Computed values

According to DFT-r2SCAN, the europium nickel phosphide EuNi₂P₂ (space group I4/mmm) has a 5d-projected local density of states at the Fermi level per eV per europium atom of 0.31, a 4f-projected local density of states at the Fermi level per eV per europium atom of 1.19, a 3d-projected local density of states at the Fermi level per eV per nickel atom of 0.51 and a 3p-projected local density of states at the Fermi level per eV per phosphorus atom of 0.21. At the DFT-r2SCAN level, Ti4Ga5Al (space group P4/m) shows a 3d-projected local density of states at the Fermi level per eV per titanium atom of 0.99, a 4s-projected local density of states at the Fermi level per eV per gallium atom of 0.020, a 4p-projected local density of states at the Fermi level per eV per gallium atom of 0.15 and a 3p-projected local density of states at the Fermi level per eV per aluminum atom of 0.15. According to DFT-r2SCAN, the Zr-Fe-Al compound ZrFe₄Al₈ (space group I4/mmm) has a 4d-projected local density of states at the Fermi level per eV per zirconium atom of 0.79, a 3d-projected local density of states at the Fermi level per eV per iron atom of 0.71 and a 3p-projected local density of states at the Fermi level per eV per aluminum atom of 0.16. According to DFT-r2SCAN, the La-Pd-In-Al compound LaPd₄In₂Al (space group R3̄m) has a 5d-projected local density of states at the Fermi level per eV per lanthanum atom of 0.92, a 4f-projected local density of states at the Fermi level per eV per lanthanum atom of 0.079, a 4d-projected local density of states at the Fermi level per eV per palladium atom of 0.22, a 5s-projected local density of states at the Fermi level per eV per indium atom of 0.070, a 5p-projected local density of states at the Fermi level per eV per indium atom of 0.51 and a 3p-projected local density of states at the Fermi level per eV per aluminum atom of 0.30. At the DFT-r2SCAN level, Ta5WAs2 (space group Immm) shows a 5d-projected local density of states at the Fermi level per eV per tantalum atom of 0.78, a 5d-projected local density of states at the Fermi level per eV per tungsten atom of 0.37, a 4s-projected local density of states at the Fermi level per eV per arsenic atom of 0.017 and a 4p-projected local density of states at the Fermi level per eV per arsenic atom of 0.098. According to DFT-r2SCAN, the Ru-Cu-Zn compound RuCuZn₃ (space group Cmcm) has a 4d-projected local density of states at the Fermi level per eV per ruthenium atom of 0.95, a 3d-projected local density of states at the Fermi level per eV per copper atom of 0.10 and a 3d-projected local density of states at the Fermi level per eV per zinc atom of 0.012. According to DFT-r2SCAN, ordered BaZnGe₀.₅Si₀.₅ (space group P6̄m2) has a 5d-projected local density of states at the Fermi level per eV per barium atom of 0.28, a 3d-projected local density of states at the Fermi level per eV per zinc atom of 0.006, a 4s-projected local density of states at the Fermi level per eV per germanium atom of 0.002, a 4p-projected local density of states at the Fermi level per eV per germanium atom of 0.25 and a 3p-projected local density of states at the Fermi level per eV per silicon atom of 0.14. According to DFT-r2SCAN, BaSr2Au4 (space group I-42d) has a 5d-projected local density of states at the Fermi level per eV per barium atom of 0.58, a 4d-projected local density of states at the Fermi level per eV per strontium atom of 0.43 and a 5d-projected local density of states at the Fermi level per eV per gold atom of 0.024. According to DFT-r2SCAN, the Sc-Pt-Cu compound Sc₂Pt₃Cu₂ (space group C2/m) has a 3d-projected local density of states at the Fermi level per eV per scandium atom of 0.49, a 5d-projected local density of states at the Fermi level per eV per platinum atom of 0.21 and a 3d-projected local density of states at the Fermi level per eV per copper atom of 0.11. At the DFT-r2SCAN level, the Ni-Rh-Pt compound Ni₄RhPt₄ (space group I4/mmm) shows a 3d-projected local density of states at the Fermi level per eV per nickel atom of 1.11, a 4d-projected local density of states at the Fermi level per eV per rhodium atom of 1.06 and a 5d-projected local density of states at the Fermi level per eV per platinum atom of 0.58. At the DFT-r2SCAN level, the cobalt vanadium sulfide CoV₃S₆ (space group P6₃22) shows a 3d-projected local density of states at the Fermi level per eV per cobalt atom of 0.45, a 3d-projected local density of states at the Fermi level per eV per vanadium atom of 1.01 and a 3p-projected local density of states at the Fermi level per eV per sulfur atom of 0.12. At the DFT-r2SCAN level, Pd₈Si₂As (space group C2/m) shows a 4d-projected local density of states at the Fermi level per eV per palladium atom of 0.24, a 3p-projected local density of states at the Fermi level per eV per silicon atom of 0.34, a 4s-projected local density of states at the Fermi level per eV per arsenic atom of 0.074 and a 4p-projected local density of states at the Fermi level per eV per arsenic atom of 0.43. According to r2SCAN+rVV10, the silver indium selenide Ag₂InSe₃ (space group Fdd2) has a 4d-projected local density of states at the Fermi level per eV per silver atom of 0.33, a 5s-projected local density of states at the Fermi level per eV per indium atom of 0.010, a 5p-projected local density of states at the Fermi level per eV per indium atom of 0.039 and a 4p-projected local density of states at the Fermi level per eV per selenium atom of 0.65. At the DFT-r2SCAN level, the Ca-Zn-Al compound Ca₂Zn₂Al (space group C2/m) shows a 3d-projected local density of states at the Fermi level per eV per calcium atom of 0.59, a 3d-projected local density of states at the Fermi level per eV per zinc atom of 0.009 and a 3p-projected local density of states at the Fermi level per eV per aluminum atom of 0.63. At the DFT-r2SCAN level, the La-Rh-Au compound La₃Rh₈Au (space group R3̄m) shows a 5d-projected local density of states at the Fermi level per eV per lanthanum atom of 0.30, a 4f-projected local density of states at the Fermi level per eV per lanthanum atom of 0.049, a 4d-projected local density of states at the Fermi level per eV per rhodium atom of 0.78 and a 5d-projected local density of states at the Fermi level per eV per gold atom of 0.12. At the DFT-r2SCAN level, SrYPt4Si4 (space group P4mm) shows a 4d-projected local density of states at the Fermi level per eV per strontium atom of 0.47, a 4d-projected local density of states at the Fermi level per eV per yttrium atom of 0.54, a 5d-projected local density of states at the Fermi level per eV per platinum atom of 0.30 and a 3p-projected local density of states at the Fermi level per eV per silicon atom of 0.36.